DFT results

Crystal	Symmetry	Functional	Total magnetic moment per atom [μ_B/atom]
TlPbLaSe6	I4cm	DFT-r2SCAN	0.00